Calculated properties

Pd5Pt4 (#12) was studied in PET-OMAD-S (machine-learned potential), where its lowest zone-center optical phonon frequency (negative if imaginary) equals 66.79 cm^-1.

Xe (#194) (at p = 3 GPa) was studied in HSE06+D3, where its lowest zone-center optical phonon frequency (negative if imaginary) equals 34.41 cm^-1.